compound	case	functional	remark	result
a-HfO2 (6.7 OH/nm²)	N,N-dimethylaniline adsorbed, supercell area 1.19 nm², p_gas = 10 Pa	transition-state theory on r²SCAN+rVV10	not checked against measurements; one patch of a glass that a learned potential made	log10 of the equilibrium fractional coverage by the intact molecule, ignoring reactions (250 °C) -3.7
Al(C2H5)2Cl on Al-terminated RuAl(100)	-	rev-vdW-DF2	-	Al-Cl bond length within the adsorbate 2.36 Å
non-crystalline In–Ga–Zn oxide with [In]:[Ga]:[Zn] = 1:3:6	O atom (bonded to 4 Zn; 3.27 Å from the defect) at interstitial H (charge +1; as a hydroxyl; nearest metals Zn at 2.4 Å, Zn at 2.5 Å, Zn at 2.7 Å, Ga at 2.9 Å and In at 2.9 Å)	DFT (r2SCAN)	such values missed their lab check; a learned potential made the glass	quadrupole coupling C_Q of ¹⁷O -0.48 MHz; field-gradient asymmetry η 0.87
InGaZnO4 (amorphous, low density, 5.53 g/cm³)	O atom (bonded to 1 Ga and 2 Zn; 3.59 Å from the defect) at an O vacancy holding one H (charge -1; as H on metal; the missing O was bonded to 2 In and 1 Zn; nearest metals In at 2.0 Å, In at 2.1 Å, Zn at 2.7 Å, Zn at 3.5 Å and In at 3.6 Å)	HSE06 on r²SCAN geometries	such values missed their lab check; a learned potential made the glass; it may ionize in a larger cell; metals trap two of the electrons, and in HSE06 such forms are almost never as stable as charge +1	quadrupole coupling C_Q of ¹⁷O 5.44 MHz
amorphous Si3N4 with 4.3 NH2 and 4.3 NH per nm², carrying the product of RuO4 → RuO4* (with new covalent bonds)	H2 adsorbed, in-plane cell area 1.16 nm²	transition-state theory on r²SCAN+rVV10	not checked against measurements; one patch of a glass that a learned potential made; the precursor's own reaction is doubtful; the slab has a lower form	log10 of the prefactor of molecular desorption in s⁻¹ (250 °C) 12.9; log10 of the rate constant of molecular desorption in s⁻¹ (150 °C) 12.9; log10 of the rate constant of molecular desorption in s⁻¹ (250 °C) 12.9; log10 of the rate constant of molecular desorption in s⁻¹ (350 °C) 12.9; log10 of the rate constant of molecular desorption in s⁻¹ (450 °C) 12.9
MeSO3H adsorbed on amorphous Al2O3 with 7.2 OH per nm²	non-dissociative adsorption, θ = 0.90 nm⁻²	r²SCAN+rVV10	one small patch, and a learned potential made the glass; the surface is metastable, as it has a lower form; at best metastable, as a reacted form is lower in r2SCAN+rVV10	shortest bond from adsorbate O to surface Al 1.93 Å; shortest hydrogen bond (O-H···O, from the adsorbate's H to the acceptor) 1.38 Å; largest change in O-H bond length on adsorption 0.117 Å; largest change in S-O bond length on adsorption -0.075 Å; largest change in S-C bond length on adsorption -0.013 Å
hydroxylated α-cristobalite SiO2(101) (single silanols, 4.9 OH/nm²)	O atom (in C4H11O2Si; bonded to C and Si; accepting an H bond from O) of the adsorbed product of the step O-Si(nPr)(OMe)2* + H2O → O-Si(nPr)(OH)(OMe)* + MeOH (earlier: Si(nPr)(OMe)3 binds at O-H and loses OMe as MeOH), surface coverage 0.61 nm⁻²	r²SCAN+rVV10	the product may have lower forms	bond length O-C 1.43 Å; bond length O-Si 1.64 Å; hydrogen-bond length from H to its acceptor (accepted from O) 1.94 Å; height above the adsorbate-free surface's top heavy atom 1.4 Å
SiH2OC(CH3)(CHC(CH3)(O)) adsorbed on Ru(0001)	-	rev-vdW-DF2	-	net Bader charge on the adsorbate -0.53 e; work function change on adsorption (one adsorbate per 1.02 nm²) -0.80 eV; highest harmonic wavenumber of the adsorbate 3041 cm-1
clean (2×2)-reconstructed AlN(0001) with aluminum adatoms	reaction C3H8(g) → CH(CH3)2* + H* (dissociative adsorption; CH(CH3)2 goes to the Al rest atom and H to the Al adatom) at an adatom and the nearest rest atom (bare Al and bare Al), in-plane supercell area 1.00 nm²	r²SCAN+rVV10	-	length of the new C-Al bond in the product 2.07 Å; length of the new H-Al bond in the product 1.74 Å
Si(100)-(2×1):H with one H on each dimer atom	etch step (*Si)SiCl3 → *SiCl + SiCl2(g) (SiCl2 leaving; once the site has reacted with 2 HCl), 1.18 nm² slab cell	transition-state theory on HSE06-D3(BJ)//r²SCAN+rVV10	r2SCAN+rVV10 missed its lab check on barriers; the products lie above the transition state	log10 of the rate constant of crossing the barrier in s⁻¹ (25 °C) -14.1; log10 of the rate constant of crossing the barrier in s⁻¹ (250 °C) -2.2; log10 of the rate constant of crossing the barrier in s⁻¹ (600 °C) 4.1
clean W(110)	ordered monolayer of the carboxylic acid C13H10O2 (R-COOH → RCOO* + ½ H2, R = biphenyl-4-yl)	r²SCAN+rVV10 on rev-vdW-DF2 geometries	not checked against measurements; a small difference, which magnifies errors; at one density or more, a carboxylate has bent over, and binds through its carbon too	reaction energy per added molecule (on going from 3.54 to 4.04 per nm², negative if favourable) -2.9 eV
AlBr(ads) on Mo(110)	-	RPBE//rev-vdW-DF2	the same calculation in rev-vdW-DF2 missed its lab check; some starts fell apart, so it may be short-lived	adsorption energy (negative if bound) -2.41 eV; formation energy (against Al(s), HBr(g) and H2(g)) -2.10 eV
gas-phase proton-transfer reaction SiHCl3 + (CH3)2NNH2 → SiHCl2NHN(CH3)2 + HCl	-	transition-state theory with Eckart tunneling on PW6B95-D3(BJ)//ωB97X-D3(BJ)	the same calculation in ωB97M-V missed its lab check on rates	log10 of the rate constant in cm³ molecule⁻¹ s⁻¹ (100 °C, high-pressure limit) -22.8; log10 of the rate constant in cm³ molecule⁻¹ s⁻¹ (200 °C, high-pressure limit) -21.2; log10 of the rate constant in cm³ molecule⁻¹ s⁻¹ (300 °C, high-pressure limit) -20.2; log10 of the rate constant in cm³ molecule⁻¹ s⁻¹ (400 °C, high-pressure limit) -19.5
gas-phase reaction Al(N(CH3)2)2(hfac) → Al(CH3NCH2)(hfac) + HN(CH3)2	hfac: hexafluoroacetylacetonate	rev-vdW-DF2//PBE0-D3(BJ)	the same calculation in ωB97M-V missed its lab check on main-group barriers; the saddle lies below the separated products	activation enthalpy at 298 K (one step) 200.5 kJ/mol
monoclinic ZrO2, space group P21/c	pinned to the (001) surface mesh of the polar phase at +3% biaxial strain, own lowest-energy film orientation	DFT (r2SCAN)	not checked against measurements	energy relative to the polar Pca21 film -111.3 meV per formula unit
clean Si(001)-2×1, with one Ga atom just under the site	reaction SiH4(g) → SiH3* + H* (dissociative adsorption) at the two atoms of one dimer (bare Si and bare Si), 2.36 nm² cell	rev-vdW-DF2//r²SCAN+rVV10	r2SCAN+rVV10 missed its lab check on barriers	activation barrier (from the adsorbed state) 0.35 eV; transition-state energy (relative to the separated reactants) -0.01 eV; reverse barrier 1.99 eV